r2SCAN gives the (101) orthorhombic intermetallic Fe$_{3}$Co surface [Immm] (terminated by Co over Fe) an electron work function of 4.06 eV.